1. tetragonal WGeSi in I4mm: PBE average volume per atom 14.6 A^3/atom
2. Cd2SeTe in P-4m2: AM05 average volume per atom 31.6 A^3/atom
3. cubic Nb₃Hg in Pm3̄n: SevenNet-0 (machine-learned potential) Poisson's ratio (Voigt–Reuss–Hill average) 0.388, v_L (polycrystal) 4.713 km s⁻¹, S-wave velocity of the polycrystalline material 2.019 km s⁻¹, θ_D^el 255.8 K
4. Ag2Li4BiSb in P4/nmm, 2 + 2 superlattice: PBEsol (remark: doubtful: the cells may differ in a second way, such as a distortion that only some of them made, so their differences needn't come from the stated change) density of states within about 0.4 eV of the Fermi energy 0.180 states/eV per atom
5. tetragonal SiGe in I4̄m2, (3,3) superlattice: PBEsol average volume per atom 21.3 A^3/atom
6. tetragonal NbRu₂Al in P4/mmm: PBE cell parameter a 3.114 Å, c-axis lattice parameter 6.109 Å, volumetric mass density 9.029 g/cm³, average nearest-neighbor distance 2.670 Å, Nb–neighbour distance averaged over the 8 closest atoms 2.699 Å
7. tetragonal Cu₃Se₂ in P4mm: PET-OMat-S (machine-learned potential) Voigt–Reuss–Hill shear modulus 18.29 GPa, Young's modulus (Voigt–Reuss–Hill average) 50.62 GPa, elastic tensor component C11 112.1 GPa, elastic tensor component C12 46.98 GPa, elastic tensor component C13 56.25 GPa, elastic tensor component C33 111.0 GPa
8. orthorhombic PdCd₂Zn in Pmm2: PBE average volume per atom 17.9 A^3/atom
9. orthorhombic BST 50/50 in Pmma, (2,2) superlattice: PBEsol average volume per atom 12.1 A^3/atom
10. trigonal CuAgGa₂O₄ in P3m1, (2,2) superlattice: LDA average volume per atom 12.1 A^3/atom
11. BiSbSe₃, ultrathin sheet, 2L, parallel orientation, Se eclipsing Se: LDA (remark: doubtful: it includes the strain energy of another functional's geometry) interlayer binding energy E_b of the two sheets 0.119 J m⁻²
12. molybdenum(IV) telluride, ultrathin sheet, two monolayers stacked with a 180° twist, tellurium over hollow sites: HSE06 calculated E_g^dir 1.589 eV
13. tetragonal ScInAlN₃ in I4mm: PBEsol hole effective mass m_h* harmonically averaged over directions 0.588 m₀
14. PbHgTe₂, ultrathin sheet, bilayer, one layer rotated by 180°, Te directly above Te: r2SCAN+rVV10 (remark: doubtful) electron affinity (EA) 4.71 eV
15. tetragonal Sc₂AlGaN₄ in P4/mmm, (1,1) superlattice: PBEsol formation energy from the elements -1.29 eV/atom
16. monoclinic Ag₂CuAuPd₂Sn₂ in Pm, (1,1) superlattice: AM05 (remark: doubtful: it relaxed to a cell whose proportions differ from the given one's by over 8%) average volume per atom 16.8 A^3/atom